First-principles data

crystal; system; method; remark; result
amorphous SiOCN with 11% H (modelled as Si40O40N18C10H14); reaction Si-O + CH3OH → Si-OCH3 + H-O of one molecule with one Si-O bond, at one 1.64 Å bond picked as typical, with the attacked Si bonded to 2 O and 2 C, and the leaving O to 2 Si at an angle of 120° to the bond, with the molecule beside it, before it reacts; r2SCAN+rVV10; the glass is a bond-switching model; "Bader charge of the attacked Si 2.98 e; Bader charge of the leaving O -1.63 e; Bader charge of the molecule's O -1.18 e; Bader charge of the transferred H 0.62 e"
a-Si:H with C_H = 10 at.% (simulation cell: H12Si108); reaction Si-Si + CH3OH → Si-OCH3 + H-Si of one molecule with one Si-Si bond, at one 2.29 Å bond picked as typical, with the attacked Si bonded to 2 H and 2 Si, and the leaving Si to 4 Si at angles of 101°, 103° and 132° to the bond, before the molecule comes; r2SCAN+rVV10; a learned potential made the glass; "Bader charge of the attacked Si 1.22 e; Bader charge of the leaving Si -0.15 e"
a-SiO2 with OH:Si = 1:6 (Si36O75H6 cell); reaction Si-O + H2S → Si-SH + H-O of one molecule with one Si-O bond, at one 1.61 Å bond picked as typical, with the attacked Si bonded to 4 O, and the leaving O to 2 Si at an angle of 156° to the bond, with the molecule beside it, before it reacts; r2SCAN+rVV10; the glass is a bond-switching model; "Bader charge of the attacked Si 3.27 e; Bader charge of the leaving O -1.64 e; Bader charge of the molecule's S 0.09 e; Bader charge of the transferred H -0.03 e"
OSG (SiCOH) with a Si-CH2-Si to Si-O-Si ratio of 1:3 (Si32C16O48H32 cell); reaction Si-O + CH3OH → Si-OCH3 + H-O of one molecule with one Si-O bond, at one 1.64 Å bond picked for a low transition state, with the attacked Si bonded to 3 O and 1 C, and the leaving O to 2 Si at an angle of 131° to the bond, in the product; r2SCAN+rVV10; the glass is a bond-switching model; "Bader charge of the attacked Si 3.14 e; Bader charge of the leaving O -1.49 e; Bader charge of the molecule's O -1.39 e; Bader charge of the transferred H 0.66 e"
non-crystalline SiO2 of normal mass density from a bond-switching simulation; reaction Si-O + H2 → Si-H + H-O of one molecule with one Si-O bond, at one 1.64 Å bond picked for a low product, with the attacked Si bonded to 4 O, and the leaving O to 2 Si at an angle of 143° to the bond, before the molecule comes; r2SCAN+rVV10; the glass is a bond-switching model; "Bader charge of the attacked Si 3.26 e; Bader charge of the leaving O -1.63 e"
organosilicate glass (SiCOH) with CH3/Si = 1/3 (Si30C10O55H30 model); reaction Si-CH3 + CH3OH → Si-OCH3 + CH4 of one molecule with one Si-CH3 bond, at one 1.83 Å bond picked as typical, with the attacked Si bonded to O at 1.61, O at 1.63, O at 1.65 and C at 1.83 Å, and the leaving C to 3 H and 1 Si at angles of 110°, 111° and 112° to the bond, before the molecule comes; r2SCAN+rVV10; the glass is a bond-switching model; "Bader charge of the attacked Si 3.14 e; Bader charge of the leaving C -0.79 e"
Si22C22O33H66 supercell representing low-k OSG (SiCOH) with one terminal methyl per Si; reaction Si-CH3 + H2S → Si-SH + CH4 of one molecule with one Si-CH3 bond, at one 1.84 Å bond picked for a low transition state, with the attacked Si bonded to 3 O and 1 C, and the leaving C to 3 H and 1 Si at angles of 111°, 111° and 112° to the bond, at the transition state; r2SCAN+rVV10; the glass is a bond-switching model; "Bader charge of the attacked Si 3.12 e; Bader charge of the leaving C -0.53 e; Bader charge of the molecule's S -0.49 e; Bader charge of the transferred H 0.13 e"
a-La2Si2O7; reaction Si-O + HF → Si-F + H-O of one molecule with one Si-O bond, at one 1.61 Å bond picked as typical, with the attacked Si bonded to 4 O, and the leaving O to 1 Si and 3 La at angles of 94°, 96° and 145° to the bond, at the transition state; r2SCAN+rVV10; "a learned potential made the glass; other bonds change too; the attacked bond doesn't fully break"; "Bader charge of the attacked Si 3.22 e; Bader charge of the leaving O -1.52 e; Bader charge of the molecule's F -0.80 e; Bader charge of the transferred H 0.67 e"